Substitutional antimony on the germanium site (site 4 of 5) in PbGe7 (Pmm2) (1 in every 28 substituted) was studied in DFT (LDA), where its density of electronic states g(E) within roughly 0.4 eV on either side of the Fermi level equals 0.141 states/eV per atom.
Substitutional indium on the magnesium site in Sc6MgCdC2 (Fm-3m) (1 in every 4 substituted) was studied in DFT-PBE (remark: doubtful), where its density of electronic states g(E) within roughly 0.4 eV on either side of the Fermi level equals 0.872 states/eV per atom.